crystal & space group & system & theory & lowest optical phonon at the zone centre (negative if imaginary) [cm⁻¹] \\
\hline
tetragonal CuTi$_{2}$Ge & P4/mmm, #123 & +1% biaxial strain parallel to (001) & PET-OMat-S (machine-learned potential) & 114.6 \\
cubic In$_{2}$Pd & Fm-3m, #225 & - & GGA-PBEsol & 131.2 \\